1. ScAsTe in P4/nmm, neutral point defect Sc$_{i}$, 24-atom supercell, referenced to the pure elements: vdW-DF3-opt1 (remark: doubtful: it includes the strain energy of another functional's geometry) energy of formation -0.04 eV
2. Sc$_4$RhPd$_2$In in R-3m, neutral point defect Pd$_{In}$, 32-atom supercell, referenced to the pure elements: PBEsol energy of formation -0.74 eV
3. Cu4GaP10 in R3m, neutral P vacancy (site 2 of 4), 30-atom cell, from the pure elements: HSE06 (remark: doubtful: it includes the strain energy of another functional's geometry) energy of formation 0.99 eV
4. Sn$_2$Pt$_3$S$_3$Se$_7$ in P3m1, neutral point defect S$_{Se}$ (site 3 of 7), 45-atom supercell, referenced to the pure elements: rVV10 energy of formation -0.34 eV